Compound  Case  Theory  Remark  Detachment energy of hydrogen as a free atom, with the charge state staying at -1 [eV]  Energy required to remove H as a free atom with EF at the bottom of the Si conduction band [eV]
Si vacancy with added H near the interface of SiO2 on Si(001) (model 3)  z = 3.4 Å into Si, with z = 0 at interface 1  HSE06  one site in one model; includes a wider rearrangement of the stack; its rebonding leaves an atom further out short of a bond; not checked against measurements  3.05  3.05